Simulation summary

[DD-PBE0 on HSE06 geometries] α-quartz silicon dioxide, Mg_Si–As_Si, charge 0, spin 1/2, about C1 symmetry, nucleus: O with 2 Si at 1.61 to 1.63 Å, 5.03 Å from the atom with the most spin (remark: HSE06, which gave the structure, may spread the hole too far): isotropic ¹⁷O HFCC = -3.15 MHz, anisotropic part b of the ¹⁷O hyperfine interaction (A∥ = a_iso + 2b) = -2.61 MHz, ¹⁷O quadrupole coupling constant = -5.45 MHz, spin-up minus spin-down electron count in the atom's Voronoi cell = 0.013 electrons
[RPBE//rev-vdW-DF2] ZnF2 adsorbed on Mo(110) (remark: the same calculation in rev-vdW-DF2 missed its lab check on binding energies; an adsorbate has partly split; some starts fell apart, so it may be short-lived): harmonic-oscillator adsorption free energy at 10 Pa, 200 °C = -0.76 eV, harmonic-oscillator adsorption free energy at 10 Pa, 300 °C = -0.53 eV, harmonic-oscillator adsorption free energy at 10 Pa, 400 °C = -0.31 eV
[r²SCAN + T-matrix and Boltzmann transport] monoclinic hafnium dioxide (space group P2_1/c), F_O defect, threefold O site, charge -1, no free-carrier scattering, averaged over directions (remark: this method missed its lab check on dopants that give free carriers; the defect's scattering is probably a little low; the change in the bonds probably reaches beyond the atoms calculated; the host's anharmonic force constants fit less well than usual; sensitive to a small gap between the defect's levels): concentration of defects at which the phonon thermal conductivity at 300 K falls by 10% = 6.3e+19 per cm³
[r²SCAN] GaN (gallium(III) nitride), Zn_Ga–B_Ga, charge -1, C1 symmetry, local vibrational mode: the 2nd highest of 8 (remark: may lie within the host's longitudinal optical band): angle of the mode eigenvector to the crystallographic c axis at the defect's boron atom = 39 °
[r²SCAN+rVV10//rev-vdW-DF2] elementary step CCHC* + * → CHC* + C* on Ru(10-15) (remark: the same calculation in rev-vdW-DF2 missed its lab check): transition-state energy relative to the adsorbed reactant = 0.79 eV
[LAK ΔSCF on r²SCAN geometries] amorphous Ga-Zn mixed oxide with a molar Ga-to-Zn ratio of 1:2, O atom (of a hydroxyl; neighbours Ga at 1.92 Å (which has 4 O), Zn at 2.08 Å (4 O), Zn at 2.22 Å (5 O); H at 0.970 Å; 0.97 Å from the defect) at interstitial H (charge +1; as a hydroxyl; nearest metals Ga at 2.4 Å, Zn at 2.5 Å, Zn at 2.6 Å, Ga at 2.8 Å and Zn at 3.1 Å) (remark: a learned potential made the glass; without the cell's charged background, about 0.2 eV higher per unit of positive charge): O 1s BE shift vs. mean O BE of the defect-free film = 2.51 eV
[r²SCAN+rVV10//rev-vdW-DF2] AlH3F(ads) → AlH2F(ads) + H(ads) on IrAl(110) with mixed Al/Ir termination (remark: this method puts whole depositions too far uphill; a bond is so stretched that an adsorbate may be little more than its pieces): reaction energy for separately adsorbed reactants and products = -0.54 eV
[r²SCAN+rVV10] free-standing SnO2 in the rutile structure (P42/mnm, (100) slab, thickness = 6 cation layers), at -2% biaxial strain, bare (remark: not checked against measurements): mean cation–O bond length for 2-coordinate O at the surface = 1.99 Å, average Bader charge on surface O atoms bonded to 2 cations = -1.16 e, mean cation–O bond length for 3-coordinate O at the surface = 2.09 Å, average Bader charge on surface O atoms bonded to 3 cations = -1.28 e